compound & symmetry & system & method & remark & surface energy [J/m2] \\
\hline
K$_{2}$TlIn(110) surface & F$\bar{4}$3m, no. 216 & 5.8 Å thick layer & PBEsol & - & 0.24 \\
GeSiN$_{2}$O(100) surface & P2$_{1}$, no. 4 & 9.7 Å thick layer & RPBE & doubtful: it includes the strain energy of another functional's geometry & 1.48 \\